formula & space group & case & functional & static dielectric constant κ \\
\hline
CuAu-ordered GaAlN2 & P-4m2 & -3% uniaxial strain along [001], other dimensions held & DFT (PBEsol) & 9.0 \\